| Compound | Case | Method | Remark | Net Mo growth per cycle (200 °C) [atoms/nm²] |
|---|---|---|---|---|
| Mo thermal ALD on Mo(110) with MoO₂Cl₂ as the precursor and (CH₃)₃CNH₂ as the co-reactant | doses: 10 Pa for 2 s then 100 Pa for 10 s, with 5 s purges | a mean-field microkinetic model on rev-vdW-DF2 (worse than guessing on published processes) | this model missed its lab check; saturation is unsure, as dense layers rebuild the surface; no growth of Mo; that may be false, as this functional puts deposition too far uphill | 0.00 |